First-principles data

compound; system; method; yttrium–carbon distance for the bond that the reaction cleaves [Å]; Mayer bond order of the reaction's scissile Y–C bond; aluminum–carbon distance for the bond that the reaction cleaves [Å]; Mayer bond order of the reaction's scissile Al–C bond; Y–C separation for the bond created by the reaction [Å]; Mayer bond order for the yttrium–carbon bond established in the course of the reaction
reactant complex of the gas-phase ligand exchange YCp3 + Al(CH3)3 → Y(CH3)Cp2 + Al(CH3)2Cp; multiplicity: singlet; ωB97X-D3(BJ); 2.66; 1.31; 1.96; 1.06; 5.67; 0.00